At the SevenNet-l3i5 (machine-learned potential) level, Sc3Se (Cmcm) shows a bulk modulus of 64 GPa.

According to PBEsol, Mn2FeAl (P4mm) (remark: doubtful) has a DOS within ~0.4 eV of E_F of 0.929 states/eV per atom, an electron spin polarization in an energy window around E_F of -0.95 % and a maximum spin magnetic moment on a single atom of 1.583 μ_B.

According to HISS, the (001) surface of Cs2IrOCl5 (Cmcm) (12.9 Å film) has a magnetic moment per atom of 0.22 μB per atom.

At the SevenNet-0+D3(BJ) (machine-learned potential) level, Hf3TiS4Se4 (Pm) shows a cell volume per atom of 21.8 Å³ per atom.

According to EAM (force field), Co12NiPd3 (P-6m2) has an elastic modulus C44 of 52.86 GPa, a maximum zone-centre vibrational frequency of the computational cell of 303.8 cm-1, an alloy formation enthalpy from the P-6m2 parent compounds Co3Ni and Co3Pd of 3.770 meV/atom, an isotropic Poisson ratio (VRH) of 0.355, a v_L (polycrystal) of 5.184 km/s and a polycrystalline shear wave velocity of 2.456 km/s.

At the PBEsol level, HgSnS(11-20) (P3m1) (3.9 Å thick film) shows an E_vac − E_VBM of 4.97 eV.

At the r²SCAN+rVV10 level, As substituting for Te (site 2 of 3) in MoTe2 (P-6m2) (2.38% As) shows a net spin magnetisation per cell of 1 μ_B and a maximum spin magnetic moment on a single atom of 0.193 μ_B.

At the PBEsol level, Pd at the Cu position in chalcopyrite CuBSe2 (I-42d) (with 6.25% palladium) shows a net spin magnetisation per cell of 0.953 μ_B and a maximum spin magnetic moment on a single atom of 0.315 μ_B.

At the r²SCAN level, Ca3PtZn3 (P-1) shows an a of 4.233 Å, a lattice parameter b of 5.776 Å and a lattice parameter c of 14.64 Å.

At the r²SCAN+D4 level, Te at the Cl position in K4AuCl3 (Pm-3m) (on 1 of 12 sublattice sites) shows a net spin magnetisation per cell of 1 μ_B and a maximum spin magnetic moment on a single atom of 0.683 μ_B.

At the PBEsol level, a neutral vacancy on the Mo sublattice in MoNi6Al (P4/mmm) (32-site supercell, all Δμ = 0 relative to the elemental phases) shows an energy of formation of 1.14 eV.

According to HSE06, a neutral vacancy on the vanadium sublattice in VMo2CrO6 (R3) (40 atoms per supercell) (remark: doubtful) has a calculated widest gap in the density of states around E_F of 0.447 eV, a calculated HOMO-LUMO gap of 0.447 eV, a net spin magnetisation per cell of 3 μ_B and a maximum spin magnetic moment on a single atom of 2.721 μ_B.

At the PET-OMat-S (machine-learned potential) level, a neutral Ir vacancy in IrCo2Ni (I-4m2) (32-atom cell, from the pure elements) shows an energy of formation of 1.63 eV.

At the r²SCAN level, BaMg2Bi2 (I4/mmm) shows a calculated widest gap in the density of states around E_F of 0.540 eV and a calculated HOMO-LUMO gap of 0.540 eV.

At the r²SCAN level, Ag2AuIn (Fm-3m) (remark: doubtful) shows a real part of the complex refractive index at 589 nm of 1.618.

According to N12, a neutral Ge vacancy (site 7 of 10) in Ge5Si2 (Cm) (42-atom cell) has a calculated HOMO-LUMO gap of 0.000 eV.

According to PBEsol+SOC, Pb at the Sb position in EuCuSb (P63/mmc) (on 1 of 8 sublattice sites) has a net spin magnetisation per cell of 54.88 μ_B, a maximum spin magnetic moment on a single atom of 6.502 μ_B and a max. abs. orbital moment on a single atom of 0.407 μ_B.

According to HSE06, SrHN(110) (I4mm) (15.9 Å thick film) has an E_vac − E_VBM of 2.89 eV.

At the r²SCAN level, a neutral Mo antisite on the Cr site in Mo4Cr (I4/m) (25 atoms per supercell) shows an average outward breathing displacement of the defect's nearest neighbours of 0.027 Å and a largest displacement magnitude among host-lattice atoms of 0.028 Å.

At the EAM (force field) level, Mg6AgAl(100) (I4/mmm) (6.7 Å thick film) shows an E_surf of 0.50 J/m2.

According to HSE06, the neutral In self-interstitial in Ir2InO6 (P-31m) (27 atoms per supercell) (remark: doubtful) has a net spin magnetisation per cell of 2 μ_B and a maximum spin magnetic moment on a single atom of 0.641 μ_B.

According to optPBE-vdW, Al4HfZr2C6 (R-3m) (remark: doubtful) has a DOS within ~0.4 eV of E_F of 0.139 states/eV per atom.

According to HSE06, a (10-10)-oriented slab of Ti3Pd3Ge2Si (roughly 11 angstroms thick, using the ordered phase's crystallographic axes, outermost germanium atoms replaced by platinum) (remark: doubtful) has an E_vac − E_F of 4.22 eV.

According to PET-OMat-S (machine-learned potential), MgBiS2Br(100) (C2/m) (12.6 Å thick film) has an E_surf of 0.32 J/m2.

At the mBEEF level, In2Ga2N3As(11-20) (R3m) (8.9 Å thick film) shows a calculated band-gap energy of 0.21 eV.

According to r²SCAN, Ta substituting for V in α-V2O5 (Pmmn) (1 in 8) has a substitution energy E_sub of -1.54 eV.

At the PBEsol level, a neutral vacancy on the Zn sublattice in ZnBiInS4 (Imma) (28-site supercell, all Δμ = 0 relative to the elemental phases) shows an energy of formation of 2.58 eV.

At the r²SCAN level, TaMnFeSn (F-43m) shows an a of 6.093 Å, a mass density of 12.05 g/cc, an avg. NN distance r_NN of 2.638 Å and a minimum distance between any two atoms of 2.638 Å.

At the HSE06+D3(BJ) level, Nb2WVS8 (Pmm2) shows a calculated band-gap energy of 0.00 eV.

According to r²SCAN, Si at the B position in LiBC4N4 (P-43m) (on 1 of 4 sublattice sites) has a substitution energy E_sub of 3.31 eV.

According to PET-MAD-S 1.6 (machine-learned potential), Pb at the In position in Zr6PdIn (Pm-3) (on 1 of 4 sublattice sites) has a substitution energy E_sub of 0.17 eV.

At the LDA level, a neutral vacancy on the U sublattice in UPdGa (P31m) (27-site supercell, all Δμ = 0 relative to the elemental phases) (remark: doubtful: it includes the strain energy of another functional's geometry) shows an energy of formation of 1.35 eV.